Simulation summary

With SCAN, we obtain for a two-dimensional structure of gallium(II) telluride (GaTe) (R3m) (thickness of 4 layers) a hole mass (harmonic mean over directions) of 1.004 m_e.
With PBEsol+D3(BJ), we obtain for NaBiF₄ (R3̄m, No. 166) (remark: doubtful) a hole mass (harmonic mean over directions) of 3.211 m_e.
Calculations on YSc$_4$AlGaN$_7$ (Cm) with DFT (PBEsol) yield a hole mass (harmonic mean over directions) of 0.460 m_e and an energy of mixing from YSc4Al2N7 and YSc4Ga2N7 in the Cm structure of 0.227 meV/atom.
With DFT-LDA, we obtain for WMoS$_4$ (Cm) a hole mass (harmonic mean over directions) of 0.634 m_e.
Calculations on Cd$_2$Mg$_3$ZnO$_6$ (P1) with r2SCAN meta-GGA yield a hole mass (harmonic mean over directions) of 1.088 m_e and an energy of mixing from CdZn2O3 and CdMg2O3 in the R3 structure of -1.703 meV/atom.
Calculations on Li$_2$TaNbO$_6$ (R-3) with WC yield a hole mass (harmonic mean over directions) of 1.786 m_e.
With AM05, we obtain for AsP$_2$N$_5$ (Cm) (remark: doubtful) a hole mass (harmonic mean over directions) of 1.119 m_e.
Calculations on tin(IV) sulfide (SnS$_2$) (Fdd2) with r2SCAN meta-GGA yield a hole mass (harmonic mean over directions) of 0.682 m_e.
Calculations on Mg2SnSiN4 (P21) with r²SCAN+D3(BJ)-ATM (remark: doubtful) yield a hole mass (harmonic mean over directions) of 1.856 m_e.
Calculations on As4S2Se2Br3Cl (Pm) with DFT-LDA (remark: doubtful) yield a hole mass (harmonic mean over directions) of 1.653 m_e.
Calculations on Bi$_4$Sn$_3$GeO$_{14}$ (R-3m) with DFT (PBE) yield a hole mass (harmonic mean over directions) of 2.491 m_e.
With PBE+D3, we obtain for Cd4H5F3 (P-43m) a hole mass (harmonic mean over directions) of 0.440 m_e.
With rev-vdW-DF2, we obtain for a two-dimensional structure of stannous oxide (SnO) (Pmn2$_1$) (1-layer slab) a hole mass (harmonic mean over directions) of 0.992 m_e.
Calculations on Sc$_2$TaNbO$_8$ (P2) with DFT (PBE) (remark: doubtful) yield a hole mass (harmonic mean over directions) of 2.469 m_e.
Calculations on LaScYSbO6 (R3) with DFT (PBE) yield a hole mass (harmonic mean over directions) of 4.077 m_e and a highest zone-centre vibration of the computed cell of 571.8 cm⁻¹.
With DFT (PBE), we obtain for CsSrI2Cl (Pm) (remark: doubtful) a hole mass (harmonic mean over directions) of 1.370 m_e.